Calculated properties

Crystal; Symmetry; Case; Method; Remark; Result
wurtzite ZnO; P63mc; Mn on Zn's site, charge +2, spin 3/2, about Cs symmetry, nucleus: Zn with 4 O at 1.93 to 2.15 Å, 3.27 Å from the atom with the most spin; PBEsol on HSE06 geometries; -; "⁶⁷Zn quadrupolar coupling constant CQ 30.6 MHz; net spin within the atom's Voronoi cell 0.004 electrons"
InGaZnO4; P2/m; Zn on Ga's site next to Zn on Ga's site, Ga and Zn ordered in rows, charge 0, spin 1, about C2h symmetry, nucleus: Zn with 4 O at 1.93 to 2.01 Å, part of the defect, 2.01 Å from the atom with the most spin, mean of 2 alike; DD-PBE0 on HSE06 geometries; the sign means little, as η is near 1; ⁶⁷Zn quadrupolar coupling constant CQ 15.3 MHz